Calculated properties

ordered AgTa<sub>0.75</sub>Nb<sub>0.25</sub>O<sub>3</sub> [Im-3m] by SevenNet-l3i5 (machine-learned potential) -> E<sub>form</sub> -1.92 eV/atom